Compound & Space group & Case & Functional & Result \\
\hline
rhombohedral AlCu₃Pt & R3m & - & r²SCAN & unit cell dimension a 2.696 Å; lattice constant c 31.13 Å \\
tetragonal Sn₂IrRhBa & P4/nmm & Ag_{Rh}, 10% Ag & r²SCAN & unit cell dimension a 4.706 Å; lattice constant c 10.61 Å; mean dopant–neighbour distance over the 4 closest atoms 2.760 Å; relative change in volume per atom 0.758 % \\
trigonal SnMo₃S₇Te & P3m1 & Sb_{Mo} (site 1 of 3), 16.7% Sb & r²SCAN+rVV10 & unit cell dimension a 3.365 Å; lattice constant c 25.17 Å; mean dopant–neighbour distance over the 6 closest atoms 2.611 Å; relative change in volume per atom 2.936 % \\
orthorhombic Cu₂RbI₃ & Pnma & Cs_{Rb}, 1 in 8 & r²SCAN & unit cell dimension a 14.20 Å; b 5.241 Å; lattice constant c 11.24 Å; mean dopant–neighbour distance over the 10 closest atoms 3.994 Å; relative change in volume per atom 0.821 % \\
rhombohedral Al₃MgCa₂ & R3̄m & - & r²SCAN & unit cell dimension a 5.779 Å; lattice constant c 14.06 Å \\
tetragonal Cu₂Y₂Mg & P4/mbm & Lu_{Y}, 6.25% Lu & r²SCAN & unit cell dimension a 7.622 Å; lattice constant c 3.696 Å; mean dopant–neighbour distance over the 6 closest atoms 2.875 Å; relative change in volume per atom -0.377 % \\
orthorhombic Al₈Cu₂IrRu & C222 & Zn_{Al} (next to 11 Al, 2 Cu, 1 Ir and 1 Ru), 1 in 24 & r²SCAN & unit cell dimension a 5.034 Å; b 8.404 Å; lattice constant c 8.567 Å; mean dopant–neighbour distance over the 15 closest atoms 2.964 Å; relative change in volume per atom 0.124 % \\
tetragonal NiPdGe & P4/nmm & Mn_{Ni}, 1 in 8 & r²SCAN & unit cell dimension a 3.622 Å; lattice constant c 6.257 Å; mean dopant–neighbour distance over the 8 closest atoms 2.504 Å; relative change in volume per atom 1.357 % \\
monoclinic Al₂In₅As₄Sb₃ & Cm & Zn_{Al} (next to 3 As and 1 Sb), 1 in 6 & r²SCAN & unit cell dimension a 7.542 Å; b 4.355 Å; lattice constant c 25.27 Å; mean dopant–neighbour distance over the 4 closest atoms 2.620 Å; relative change in volume per atom -0.476 % \\
Fe3Ge & Pm-3m & Sb substituting for Ge, 1 in 8 & r²SCAN & unit cell dimension a 3.688 Å; mean dopant–neighbour distance over the 12 closest atoms 2.658 Å; relative change in volume per atom 1.801 % \\
tetragonal OsCs₂O₂Cl₄ & I4/mmm & S_{Cl}, 6.25% S & HSE & unit cell dimension a 7.379 Å; lattice constant c 10.17 Å; average distance from the impurity site to its closest neighbour 2.190 Å; relative change in volume per atom 0.521 % \\
tetragonal RaLi₂GeSe₄ & I4̄2m & - & HSE & unit cell dimension a 7.031 Å; lattice constant c 8.657 Å; ρ_calc 4.877 g/cm^3; mean nearest-neighbour (NN) spacing 2.561 Å; shortest interatomic distance 2.357 Å \\
Ga₂In₆TeSe₇ & - & Hg_{In} (site 3 of 6) in a sheet, 1 in 12 & r²SCAN & unit cell dimension a 4.029 Å; b 13.97 Å; vertical distance between the top and bottom atoms 5.402 Å; mean dopant–neighbour distance over the 4 closest atoms 2.732 Å; change in the in-plane area per atom 1.040 % \\
trigonal AlV₈Nb₃ & P3m1 & W_{V} (site 2 of 4), 1 in 24 & r²SCAN & unit cell dimension a 5.024 Å; lattice constant c 8.195 Å; mean dopant–neighbour distance over the 6 closest atoms 2.559 Å; relative change in volume per atom 0.578 % \\
orthorhombic KRbS & Pnma & - & r²SCAN & unit cell dimension a 8.245 Å; b 5.002 Å; lattice constant c 9.456 Å \\
monoclinic PdNb₅Se₈ & Pm & middle pair & r²SCAN & unit cell dimension a 10.01 Å; b 7.032 Å; lattice constant c 9.875 Å; minimum distance between the two palladium atoms 3.516 Å \\